Computed values

protonolysis reaction TiH3I(g) + H2(g) → TiH4(g) + HI(g); r2SCAN-D4//ωB97X-D3(BJ) (remark: the same calculation in ωB97M-V missed its lab check on transition metals' reaction enthalpies); reaction enthalpy ΔHr (298 K): 198.2 kJ mol⁻¹
the gas-phase abstraction Sc(acac)3 + H → Sc(CH3C(O)CHC(CH2)O)(acac)2 + H2, acac: acetylacetonate; PW6B95-D3(BJ)//ωB97X-D3(BJ) (remark: the same calculation in ωB97M-V missed its lab check on transition metals' reaction enthalpies); reaction enthalpy ΔHr (298 K): -45.1 kJ mol⁻¹
gas-phase protolysis Ti(N(CH3)2)2Cl2 + N2H4 → Ti(N(CH3)2)2(NH2NH)Cl + HCl; r2SCAN-D4//ωB97X-D3(BJ) (remark: the same calculation in ωB97M-V missed its lab check on transition metals' reaction enthalpies); reaction enthalpy ΔHr (298 K): 58.2 kJ mol⁻¹
protonolysis reaction TiBr4 + CH3C(O)OH → Ti(CH3C(O)O)Br3 + HBr in the gas phase; PBE0-D3(BJ)//ωB97X-D3(BJ) (remark: the same calculation in ωB97M-V missed its lab check on transition metals' reaction enthalpies); reaction enthalpy ΔHr (298 K): 13.2 kJ mol⁻¹
protonolysis reaction ScCl3(g) + CH3CH2OH(g) → Sc(CH3CH2O)Cl2(g) + HCl(g); PBE0-D3(BJ)//ωB97X-D3(BJ) (remark: the same calculation in ωB97M-V missed its lab check on transition metals' reaction enthalpies); reaction enthalpy ΔHr (298 K): 11.7 kJ mol⁻¹
gas-phase reaction CuO → Cu + O; CCSD(T)//PBE0-D3(BJ) (remark: not checked against measurements; a large T1 diagnostic; the program warned about an electronic state); heat of reaction, ΔH, at 298 K: 274.1 kJ mol⁻¹
gas-phase reaction Rh(cod)Cp + PH3 → Rh(PH2)(cod) + CpH, cod: 1,5-cyclooctadiene; r2SCAN-D4//ωB97X-D3(BJ) (remark: the same calculation in ωB97M-V missed its lab check on transition metals' reaction enthalpies); reaction enthalpy ΔHr (298 K): 140.1 kJ mol⁻¹
RhCl3 + SiH2Cl2 → Rh(SiHCl2)Cl2 + HCl (silylation, gas phase); PBE0-D3(BJ)//ωB97X-D3(BJ) (remark: not checked against measurements; a ground state's spin is unsure); reaction enthalpy ΔHr (298 K): -93.8 kJ mol⁻¹